DFT results

Task: estimate the DFT (PBEsol) result for the (110) tetragonal zircon BiVO4 surface in I4_1/amd, #141 (d_slab = 7.7 Å).
Answer: calculated smallest direct gap 2.205 eV

Q: What does DFT-LDA give for Ge_Al in B2 NiAl (1 in every 16 substituted)?
A: The lattice constant a is 2.839 Å, the mean distance from the doped site to its 8 nearest neighbours is 2.438 Å and the change in volume per atom is 0.141 %.

Task: estimate the DFT (PBEsol) result for monoclinic Ni3Sn2Bi2 in C2/m, #12.
Answer: density of states within about 0.2 eV of the Fermi level 0.456 states/eV per atom

Q: What does PET-MAD-S 1.6 (machine-learned potential) give for neutral Ga_In (site 2 of 2) in orthorhombic InGaAlAs3 in Pmm2, #25 (relative to the pure elements, supercell of 24 atoms)?
A: The formation energy is -0.06 eV.

Q: What does PBE+D3(BJ) give for hexagonal MoVS2Se2 in P-6m2, #187?
A: The lattice constant a is 3.218 Å and the lattice constant c is 11.99 Å.

Q: What does DFT (PBE) give for neutral H_i in monoclinic GeSi2 in C2/m, #12 (Ge-rich environment, 36 atoms per supercell)?
A: The formation energy is 1.45 eV.

Q: What does DFT (PBEsol) give for S_Cl in matlockite-type BaFCl (1 in every 8 substituted)?
A: The calculated widest gap near the Fermi level is 3.830 eV and the calculated gap between filled and empty levels is 0.347 eV.

Task: estimate the DFT (PBE) result for the (0001) trigonal NbMo2 surface in P-3m1, #164 (d_slab = 5.6 Å).
Answer: surface energy 3.07 J/m2

Task: estimate the SCAN result for the (110) tetragonal CuAsN2 surface in I-42d, #122 (d_slab = 4.8 Å).
Answer: work function 5.30 eV

Q: What does DFT-LDA give for hexagonal TiCrP in P-62m, #189 (remark: doubtful: it includes the strain energy of another functional's geometry)?
A: The formation energy is -1.06 eV/atom.

Task: estimate the WC result for Pt substituting for Au in AuLi3 in Fm-3m (1 in 8).
Answer: density of states within about 0.4 eV of the Fermi level 0.318 states/eV per atom

Q: What does PBE+D3(BJ) give for W3MoS2Se6 in P3m1?
A: The lattice constant a is 3.245 Å and the lattice constant c is 25.20 Å.

Task: estimate the r2SCAN+rVV10 result for tetragonal Si2GeC in P-4m2, #115 (remark: doubtful: the cell and its end members may not have kept one structure).
Answer: energy of mixing from SiGe and SiC in the F-43m structure 458.4 meV/atom

Q: What does r2SCAN meta-GGA give for Ga_Si in monoclinic GeSi2O6 in C2, #5 (1 in every 8 substituted)?
A: The net spin moment of the cell is 1 μB and the largest spin moment on one atom is 0.166 μB.

Q: What does DFT (PBEsol) give for the (001) face-centered cubic Ni surface (d_slab = 5.2 Å)?
A: The mean distance to the nearest neighbour is 2.414 Å, the distance between the film's outermost nuclei is 3.363 Å and the shortest distance between two atoms is 2.414 Å.

Q: What does PET-MAD-S 1.6+D3(BJ) (machine-learned potential) give for a sheet of WMo3SSe7 in Cm (2 layers)?
A: The cleavage energy is 0.48 J/m2.

Task: estimate the HSE06@PBE result for the (11-20) surface of InGaAlN3 in P3m1 (4.9 Å film).
Answer: electron affinity 4.29 eV

Task: estimate the MACE-MPA-0 (machine-learned potential) result for monoclinic ordered NiSi0.75Ge0.25 in Pm, #6.
Answer: bulk modulus 157 GPa

Task: estimate the MS2 result for a sheet of InGaTe2.
Answer: electron affinity 3.83 eV

Task: estimate the PET-OMat-S (machine-learned potential) result for the (100) surface of NiCuAl2 in Imm2 (5.5 Å film).
Answer: surface energy 1.36 J/m2

Task: estimate the revPBE result for the (110) tetragonal Ti2HfCN2 surface in I4/mmm, #139 (d_slab = 8.9 Å).
Answer: work function 2.69 eV

Q: What does PW91 give for neutral V_O in orthorhombic KNa2AuO2 in Pnnm, #58 (supercell size: 24 atoms)?
A: The calculated widest gap near the Fermi level is 1.530 eV and the calculated gap between filled and empty levels is 1.530 eV.

Q: What does DFT (PBEsol) give for monoclinic PdAu in P2/m, #10 (remark: doubtful)?
A: The density of states within about 0.2 eV of the Fermi level is 0.707 states/eV per atom.

Q: What does DFT (PBEsol) give for the (010) orthorhombic Ca2CuO3 surface in Immm, #71 (d_slab = 7.6 Å)?
A: The mean distance to the nearest neighbour is 2.028 Å, the distance between the film's outermost nuclei is 6.000 Å and the shortest distance between two atoms is 1.849 Å.